Within r2SCAN, Na3Cr3SnSe8 in R-3m is found to have an average spin moment per Cr atom including induced moments of 3 Bohr magnetons.